DFT results

Task: estimate the DFT-r2SCAN result for Cl trapped at a vacancy of Ti in Ti5Si3 (P63/mcm) (the lowest of the inequivalent Ti sites, Cl next to 5 Ti).
Answer: shortest chlorine-titanium distance 2.39 Å and distance from Cl to the nearest ideal Ti lattice site (vacant) 2.12 Å